Simulation summary

Crystal & Symmetry & System & Method & Remark & Result \\
\hline
monoclinic HfO2 & P21/c & C interstitial, spin-polarized, total moment 0 μB at charge state +4 and 1 μB at charge state +3, not the lowest-energy structure but a metastable one at charge state +3 & DD-r²SCAN & one charge is never the lowest (negative U); from an extrapolated curve; such barriers missed their lab check, and real ones can be far lower & classical electron capture barrier at charge +4 from the configuration coordinate diagram 0.05 eV; non-radiative electron-capture barrier by Marcus theory, starting from charge state +4 0.03 eV \\
4H-SiC & P63mc & Cl on C's site next to a vacancy of C, on the hexagonal site of C and the hexagonal site of C, net spin 0 μB at charge +1 and 1 μB at charge 0 & DD-r²SCAN & the carrier changes its orbital on the way; from an extrapolated curve; such barriers missed their lab check, and real ones can be far lower & classical electron capture barrier at charge +1 from the configuration coordinate diagram 0.03 eV \\
wurtzite GaN & P63mc & B on Ga's site next to a vacancy of Ga, net spin 1 μB at charge +2 and 0 μB at charge +1, in a metastable form at charge +1 & DD-r²SCAN & the same atoms are lower as another defect; the spin is unsure; may be a broken-symmetry spin state; from an extrapolated curve; such barriers missed their lab check, and real ones can be far lower & classical electron capture barrier at charge +2 from the configuration coordinate diagram 1.93 eV \\
beta-Si3N4 & - & Ag-for-Si substitution, spin-polarized, total moment 1 μB at charge state -2 and 0 μB at charge state -3 & HISS & such barriers missed their lab check, and real ones can be far lower & classical electron capture barrier at charge -2 from the configuration coordinate diagram 2.21 eV; non-radiative electron-capture barrier by Marcus theory, starting from charge state -2 1.87 eV \\